Simulation summary

Calculations on the Mg_Ni defect in Ni3Si (#221) with optB86b-vdW on r²SCAN geometries (remark: not checked against measurements) yield a Mg impurity formation energy, referenced to bulk Mg and bulk Ni of 0.75 eV. With DFT (r2SCAN), we obtain for the K_Si defect in IrSi (#62) (remark: not checked against measurements; may not be converged with the cell's size) a K impurity formation energy, referenced to bulk K and bulk Si of 6.10 eV. With PBEsol on r²SCAN geometries, we obtain for the Be_Ni defect in NiSi (#62) (remark: not checked against measurements) a Be impurity formation energy, referenced to bulk Be and bulk Ni of 1.95 eV. With DFT (r2SCAN), we obtain for the Ir_i defect in RuSi (#221) (remark: not checked against measurements; it pushes an atom of Ru off its site) an Ir defect formation energy (reference: elemental bulk Ir) of 7.63 eV. With optB86b-vdW on r²SCAN geometries, we obtain for Bi on Hf's site in HfN (Fm-3m) (remark: not checked against measurements) a Bi impurity formation energy, referenced to bulk Bi and bulk Hf of 7.63 eV. With DFT (r2SCAN), we obtain for the Na_i defect in Ta2N (#162) (remark: not checked against measurements) a Na defect formation energy (reference: elemental bulk Na) of 8.72 eV. Calculations on the Cu_Al defect in NbAl3 (#139) (the lowest of the inequivalent sites, rich limits set by the pure elements or spontaneous vacancies, ignoring other compounds) with optB86b-vdW on r²SCAN geometries (remark: not checked against measurements) yield a solution energy of Cu under Nb-rich conditions, relative to bulk Cu of 0.00 eV and a solution energy of Cu under Al-rich conditions, relative to bulk Cu of 0.56 eV. With PBEsol on r²SCAN geometries, we obtain for Au on Mo's site in Mo3Si (Pm-3n) (rich limits set by the pure elements or spontaneous vacancies, ignoring other compounds) (remark: not checked against measurements) a solution energy of Au under Mo-rich conditions, relative to bulk Au of 2.76 eV and a solution energy of Au under Si-rich conditions, relative to bulk Au of 2.27 eV. With PBEsol on rescaled r²SCAN geometries, we obtain for B trapped at a vacancy of C in HfC (Fm-3m) (B next to 6 Hf, including the vacancy's formation, B taken from B2H6 with release of H2, removed C referred to the pure element) (remark: not checked against measurements) a heat of solution without zero-point correction of 1.29 eV and a zero-point-corrected dissolution energy (zero-point term from r²SCAN) of 0.96 eV. With PBEsol on r²SCAN geometries, we obtain for the Ge_i defect in TaN (#189) (remark: not checked against measurements; may not be converged with the cell's size; it pushes an atom of N off its site) a Ge defect formation energy (reference: elemental bulk Ge) of 7.43 eV. With RPBE on r²SCAN geometries, we obtain for the Ag_i defect in NiSi2 (#225) (remark: not checked against measurements; it pushes an atom of Si off its site) an Ag defect formation energy (reference: elemental bulk Ag) of 3.92 eV. Calculations on interstitially incorporated Ag in amorphous Zn2SiO4 (charge +2, Fermi level at mid-gap, mean over cells' lowest sites) with PBEsol on r²SCAN geometries (remark: not checked against measurements; a learned potential made the glass) yield a solution energy with respect to elemental bulk Ag of 1.82 eV and a solution energy referenced to the isolated Ag atom of -1.27 eV. Calculations on F at a vacancy trap on the Zr sublattice of ZrC (#225) (F next to 5 Zr and 2 C, host C displaced off the lattice sites, including the vacancy's formation, F taken from F2 gas, removed Zr referred to the pure element) with r²SCAN+rVV10 on rescaled r²SCAN geometries (remark: not checked against measurements) yield a heat of solution without zero-point correction of 2.76 eV and a zero-point-corrected dissolution energy (zero-point term from r²SCAN) of 2.78 eV. Calculations on interstitially incorporated Ge in amorphous ZrO2 (charge +4, Fermi level at mid-gap, mean over cells' lowest sites) with r²SCAN+rVV10 on r²SCAN geometries (remark: not checked against measurements; a learned potential made the glass) yield a solution energy with respect to elemental bulk Ge of -0.45 eV and a solution energy referenced to the isolated Ge atom of -4.51 eV. With r²SCAN on r²SCAN+rVV10 geometries, we obtain for one N2 molecule in glassy ZrSiO4 (at one cell's lowest site, centred 2.71 Å from the nearest atom of the undisturbed glass, closest contact N to Zr 2.51 Å) (remark: not checked against measurements; a learned potential made the glass; bonds of the glass change) an energy of solution from the gas phase (negative if energetically favourable) of 0.09 eV. With PBEsol on r²SCAN geometries, we obtain for the Ca_Ru defect in Ru (#194) (remark: not checked against measurements) a Ca defect formation energy (reference: elemental bulk Ca) of 2.66 eV. Calculations on the Zn_Mo defect in Mo3Al (#223) with PBEsol on r²SCAN geometries (remark: not checked against measurements) yield a Zn impurity formation energy, referenced to bulk Zn and bulk Mo of 1.65 eV. Calculations on the Be_Ti defect in TiSi (#62) (rich limits set by the pure elements or spontaneous vacancies, ignoring other compounds) with optB86b-vdW on r²SCAN geometries (remark: not checked against measurements) yield a solution energy of Be under Ti-rich conditions, relative to bulk Be of 3.25 eV and a solution energy of Be under Si-rich conditions, relative to bulk Be of 1.71 eV. Calculations on Au on Al's site in IrAl (Pm-3m) with RPBE on r²SCAN geometries (remark: not checked against measurements; may not be converged with the cell's size) yield an Au impurity formation energy, referenced to bulk Au and bulk Al of 2.73 eV. With r²SCAN+rVV10 on r²SCAN geometries, we obtain for interstitially incorporated W in amorphous Si3N4 (charge +1, Fermi level at mid-gap, mean over cells' lowest sites) (remark: not checked against measurements; a learned potential made the glass; the guest binds to a flaw of the glass in some cells; the glass settled further in some cells) a solution energy with respect to elemental bulk W of 3.44 eV and a solution energy referenced to the isolated W atom of -4.92 eV. With PBEsol on rescaled r²SCAN geometries, we obtain for P at a vacancy trap on the Si sublattice of MoSi2 (#139) (P next to 5 Mo and 9 Si, including the vacancy's formation, P taken from P2 gas, removed Si referred to the pure element) (remark: not checked against measurements; vacancy energies converge slowly with the cell's size in this crystal) a heat of solution without zero-point correction of -0.92 eV and a zero-point-corrected dissolution energy (zero-point term from r²SCAN) of -0.89 eV. Calculations on the Ga_N defect in Ta4N5 (#87) (the lowest of the inequivalent sites, rich limits set by the pure elements or spontaneous vacancies, ignoring other compounds) with optB86b-vdW on r²SCAN geometries (remark: not checked against measurements) yield a solution energy of Ga under Ta-rich conditions, relative to bulk Ga of 2.52 eV and a solution energy of Ga under N-rich conditions, relative to bulk Ga of 4.56 eV. Calculations on the Sc_Mo defect in MoN (#62) (rich limits set by the pure elements or spontaneous vacancies, ignoring other compounds) with DFT (r2SCAN) (remark: not checked against measurements; the perfect host can distort, which makes this less sure) yield a solution energy of Sc under Mo-rich conditions, relative to bulk Sc of -2.52 eV and a solution energy of Sc under N-rich conditions, relative to bulk Sc of -3.55 eV. With rev-vdW-DF2 on r²SCAN+rVV10 geometries, we obtain for one N2 molecule in glassy MgSiO3 (at one cell's lowest site, centred 2.3 Å from the nearest atom of the undisturbed glass, closest contact N to Mg 2.39 Å) (remark: not checked against measurements; a learned potential made the glass; bonds of the glass change) an energy of solution from the gas phase (negative if energetically favourable) of 0.58 eV.